Simulation summary

Au2ZnSiTe4 (space group I-4)
functional: LC-ωPBE
mean atomic volume: 27.9 Å³ per atom

rhombohedral MgFeF6 (space group R-3, #148)
functional: r²SCAN
softest optical mode frequency at q = 0 (negative if unstable): -702.4 1/cm

cubic Cu2Se (copper(I) selenide) (space group Pn-3m, #224)
functional: r2SCAN0
theoretical smallest direct gap: 3.844 eV
measured: Cu2Se (fluorite, Fm-3m): band gap 1.2 eV (300 K, direct, uncertain)

tetragonal ordered W0.5Mo0.5Si1.75Ge0.25 (space group I4mm, #107)
functional: AM05
density of states within about 0.4 eV of the Fermi energy: 0.137 states/eV per atom

hexagonal Ti6InSn (space group P-6m2, #187)
functional: GGA-PBEsol
softest optical mode frequency at q = 0 (negative if unstable): 90.08 1/cm

Pd6CuNiZn4 (space group I4/mmm)
functional: r2SCAN+rVV10
remark: doubtful: a missing or small moment may come from starting with too little spin, or none
density of states within about 0.4 eV of the Fermi energy: 0.535 states/eV per atom

Rb2MgSiTe4 (space group I-42m)
functional: GGA-PBEsol
softest optical mode frequency at q = 0 (negative if unstable): 46.31 1/cm
average ε_∞: 6.220
directionally averaged long-wavelength refractive index: 2.494

rhombohedral Li2PbGeCl6 (space group R3, #146)
functional: MACE-MPA-0 (machine-learned potential)
remark: without LO-TO splitting
highest Γ-point phonon frequency: 272 1/cm